| crystal | space group | theory | εs |
|---|---|---|---|
| K3TbF6 | R3 | r2SCAN | 5.5 |